Computed values

| compound | case | functional | remark | standard free energy change ΔG° at 25 °C [kJ/mol] |
|---|---|---|---|---|
| the aqueous conversion of [Ge(C4H4O6)(OH)2(H2O)] (trigonal bipyramidal, singlet, ligand bound by 1 alcohol O and 1 carboxyl O, protonated at alcohol O and carboxyl O) to [Ge(C4H4O6)(OH)2(H2O)2] (octahedral, singlet, ligand bound by 1 alcohol O and 1 carboxyl O, protonated at alcohol O and carboxyl O) | balanced by liquid water; ligand, in any protonation state: L-tartrate | ωB97M-V/SMD//B3LYP-D4 with 12 explicit outer waters and a learned potential's vibrations | not checked against measurements; unsure by about 10 kJ/mol | 20.0 |
| aqueous conversion of [MoO2(C6H6O7)(OH)]⁻ (distorted octahedral, singlet, ligand bound by 1 alcohol O and 2 carboxyl O, protonated at carboxyl O ×2) to [MoO2(C6H6O7)(OH)]⁻ (trigonal bipyramidal, singlet, ligand bound by 1 alcohol O and 1 carboxyl O, protonated at carboxyl O ×2) | ligand, in any protonation state: citrate | LC-ωPBE-D3(BJ)/SMD//B3LYP-D4 with no outer waters | not checked against measurements | 17.0 |
| the aqueous conversion of [CoF2(H2O)4] (octahedral, quartet) to [CoF2(H2O)3] (trigonal bipyramidal, quartet) | balanced by liquid water | LC-ωPBE-D3(BJ)/SMD//B3LYP-D4 with no outer waters | not checked against measurements | -3.8 |
| aqueous conversion of [MoF3(OH)3]²⁻ (octahedral, triplet) to [MoOF3(OH)]²⁻ (trigonal bipyramidal, singlet) | balanced by liquid water | ωB97M-V/SMD//B3LYP-D4 with no outer waters | not checked against measurements; a species may have a lower form | 41.1 |